Calculated properties

formula & symmetry & system & method & remark & result \\
\hline
B4 P5 Sc1 & R3m, No. 160 & - & LDA & doubtful: it includes the strain energy of another functional's geometry & formation energy -0.39 eV/atom \\
Pb1 Se2 Zn1 & R-3m, No. 166 & ε$_{biax}$ = -3.6% in the (0001) plane & r2SCAN & doubtful & density of states within about 0.2 eV of the Fermi level 0.043 states/eV per atom \\
AsSbSTe2 & - & sheet & HSE06@PBE & doubtful: the k-points may have missed a band edge, or a crossing of bands & electron affinity 4.53 eV \\
Cl1 N1 Nb1 Rb1 & P-6m2, No. 187 & - & PBE & doubtful: the k-mesh, or the interpolation on it, may be too coarse & density of states within about 0.2 eV of the Fermi level 0.628 states/eV per atom \\